DFT results

Crystal, Symmetry, Functional, Remark, Result
rosiaite-type strontium metaantimonate, -, r2SCAN+rVV10, -, "hole mass in the heaviest direction 8.12 mₑ; holes' distance to the next band at their edge 0.44 eV; electrons' least distance to the next band, among the states near their edge 2.89 eV; holes' least distance to the next band, among the states near their edge 0.09 eV"
NaCaYSe3, Imm2, r2SCAN+rVV10, -, "hole mass in the heaviest direction 1.26 mₑ; holes' distance to the next band at their edge 0.08 eV; electrons' least distance to the next band, among the states near their edge 1.30 eV; holes' least distance to the next band, among the states near their edge 0.00 eV"
LaCuTeS, #14, DFT (r2SCAN), -, "hole mass in the heaviest direction 0.96 mₑ; holes' distance to the next band at their edge 0.02 eV; electrons' least distance to the next band, among the states near their edge 0.92 eV; holes' least distance to the next band, among the states near their edge 0.00 eV; complexity factor of the holes 1.5"
GeSi, P63mc, r2SCAN+rVV10, -, "hole mass in the heaviest direction 0.56 mₑ; holes' distance to the next band at their edge 0.00 eV; electrons' least distance to the next band, among the states near their edge 0.04 eV; holes' least distance to the next band, among the states near their edge 0.00 eV; complexity factor of the electrons 17.2"
andalusite (Al₂SiO₅), -, DFT (r2SCAN), -, "hole mass in the heaviest direction 11.86 mₑ; holes' distance to the next band at their edge 0.17 eV; electrons' least distance to the next band, among the states near their edge 1.90 eV; holes' least distance to the next band, among the states near their edge 0.05 eV; distance from the electrons' edge to the other spin's 0.00 eV; distance from the holes' edge to the other spin's 0.00 eV"
NaLi₄ReO₆ (sodium lithium rhenium oxide), #5, DFT (r2SCAN), -, "hole mass in the heaviest direction 7.33 mₑ; holes' distance to the next band at their edge 0.14 eV; electrons' least distance to the next band, among the states near their edge 0.20 eV; holes' least distance to the next band, among the states near their edge 0.01 eV; distance from the electrons' edge to the other spin's 0.00 eV; distance from the holes' edge to the other spin's 0.00 eV"
CdSnTeO₆, #149, "a calculation of effective masses (r2SCAN on HSE06's structure, without spin-orbit coupling)", -, "hole mass in the heaviest direction 2.42 mₑ; holes' distance to the next band at their edge 0.11 eV; holes' least distance to the next band, among the states near their edge 0.00 eV"
KZn₄P₃ (potassium zinc phosphide), #166, DFT (r2SCAN), -, "hole mass in the heaviest direction 3.00 mₑ; holes' distance to the next band at their edge 0.00 eV; electrons' least distance to the next band, among the states near their edge 0.78 eV; holes' least distance to the next band, among the states near their edge 0.00 eV; complexity factor of the electrons 17.8"
CaGe3Te4, Pm-3m, r2SCAN+rVV10, -, "hole mass in the heaviest direction 0.07 mₑ; holes' distance to the next band at their edge 0.00 eV; electrons' least distance to the next band, among the states near their edge 0.00 eV; holes' least distance to the next band, among the states near their edge 0.00 eV; mean mass of the heavier carrier 0.18 mₑ"
GaBN2, R-3m, DFT (r2SCAN), -, hole mass in the heaviest direction 0.869 mₑ; holes' distance to the next band at their edge 2.66 eV
LiHg₂GaS₄ (lithium mercury gallium sulfide), #121, DFT (r2SCAN), -, "hole mass in the heaviest direction 0.94 mₑ; holes' distance to the next band at their edge 0.00 eV; electrons' least distance to the next band, among the states near their edge 2.68 eV; holes' least distance to the next band, among the states near their edge 0.00 eV; distance from the electrons' edge to the other spin's 0.00 eV; distance from the holes' edge to the other spin's 0.00 eV"
ordered SnSe₀.₅S₀.₅, #11, DFT (r2SCAN), -, "hole mass in the heaviest direction 2.35 mₑ; holes' distance to the next band at their edge 0.47 eV; electrons' least distance to the next band, among the states near their edge 0.63 eV; holes' least distance to the next band, among the states near their edge 0.21 eV; mean electron mass within the layers in r2SCAN 0.19 mₑ"
ordered In₂Te₀.₅Se₂.₅, #1, r2SCAN+rVV10, -, "hole mass in the heaviest direction 4.15 mₑ; holes' distance to the next band at their edge 0.07 eV; electrons' least distance to the next band, among the states near their edge 0.66 eV; holes' least distance to the next band, among the states near their edge 0.02 eV"
ordered Mg₀.₅Zn₀.₅O, #141, "a calculation of effective masses (r2SCAN on HSE06's structure, without spin-orbit coupling)", or more, hole mass in the heaviest direction 50 mₑ
Cs₂PdI₄Br₂, #44, r2SCAN+rVV10, -, hole mass in the heaviest direction 1.528 mₑ; holes' distance to the next band at their edge 0.10 eV; greatest mass of either carrier in any direction 1.53 mₑ; greater of the two carriers' density-of-states masses 1.65 mₑ
In2Te2Se, Cc, r2SCAN+rVV10, -, "hole mass in the heaviest direction 2.01 mₑ; holes' distance to the next band at their edge 0.03 eV; electrons' least distance to the next band, among the states near their edge 0.11 eV; holes' least distance to the next band, among the states near their edge 0.01 eV"
ZnAl2S4, Fd-3m, r2SCAN+rVV10, -, "hole mass in the heaviest direction 0.73 mₑ; holes' distance to the next band at their edge 0.40 eV; least vertical distance from the electrons' band to the next, near its edge 0.00 eV; holes' least distance to the next band, among the states near their edge 0.00 eV"
Li₂AgSb (lithium silver antimonide), #216, DFT (r2SCAN), -, "hole mass in the heaviest direction 0.21 mₑ; holes' distance to the next band at their edge 0.00 eV; electrons' least distance to the next band, among the states near their edge 1.61 eV; holes' least distance to the next band, among the states near their edge 0.00 eV; distance from the electrons' edge to the other spin's 0.00 eV; distance from the holes' edge to the other spin's 0.00 eV"
lead dibromide, #166, r2SCAN+rVV10, -, hole mass in the heaviest direction 1.468 mₑ; holes' distance to the next band at their edge 0.90 eV; mean hole mass within the layers 1.32 mₑ
magnesium dibromide, #164, DFT (r2SCAN), -, "hole mass in the heaviest direction 4.03 mₑ; holes' distance to the next band at their edge 0.19 eV; electrons' least distance to the next band, among the states near their edge 1.42 eV; holes' least distance to the next band, among the states near their edge 0.09 eV; mean hole mass within the layers in r2SCAN 4.03 mₑ"
HgMnCl4, R-3m, r2SCAN+U+rVV10, or more, hole mass in the heaviest direction 50 mₑ
BaSn₃S₄ (barium tin sulfide), #160, r2SCAN+rVV10, -, "hole mass in the heaviest direction 0.62 mₑ; holes' distance to the next band at their edge 0.00 eV; electrons' least distance to the next band, among the states near their edge 0.74 eV; holes' least distance to the next band, among the states near their edge 0.00 eV; distance from the electrons' edge to the other spin's 0.00 eV; distance from the holes' edge to the other spin's 0.00 eV"
SrP (strontium phosphide), #189, DFT (r2SCAN), -, hole mass in the heaviest direction 0.909 mₑ; holes' distance to the next band at their edge 0.00 eV; complexity factor of the electrons 1.9
SrPtBr₆ (strontium platinum bromide), #166, r2SCAN+rVV10, -, "hole mass in the heaviest direction 2.89 mₑ; holes' distance to the next band at their edge 0.42 eV; electrons' least distance to the next band, among the states near their edge 0.00 eV; holes' least distance to the next band, among the states near their edge 0.26 eV; greatest mass of either carrier in any direction 2.89 mₑ; greater of the two carriers' density-of-states masses 1.91 mₑ"